Computed values

Compound & System & Method & Remark & Result \\
\hline
Pbcn HfO$_{2}$ (100) slab in vacuum (8 cation layers) & indexing cell: 4.9 × 5.7 × 5.2 Å, adsorbates: none & PBEsol on r2SCAN+rVV10 geometries & not checked against measurements & γ$_{surf}$ (mean of both faces) 1.93 J/m^2; relative energy ΔE referenced to monoclinic P21/c bulk 580.4 meV per cation; E(parent bulk) − E(monoclinic P21/c bulk) 133.1 meV per cation; magnitude of the vacuum-level step across the film 0.00 eV \\
unsupported 5-cation-layer ZrO$_{2}$ (111) slab cleaved from the monoclinic P21/c phase & 4 O per face in a 49 Å² surface unit cell, each replaced with 2 F & r2SCAN on r2SCAN+rVV10 geometries & not checked against measurements & γ$_{surf}$ (mean of both faces, relative to the crystal and free HF and H2O at 0 K) -0.97 J/m^2; relative energy (references: monoclinic P21/c bulk, free HF and free H$_{2}$O, 0 K) -298.6 meV per cation; total-energy change per oxygen atom of the bare film replaced by 2 F, with uptake of HF and release of H$_{2}$O (exothermic if negative) -1.780 eV; magnitude of the vacuum-level step across the film 0.00 eV \\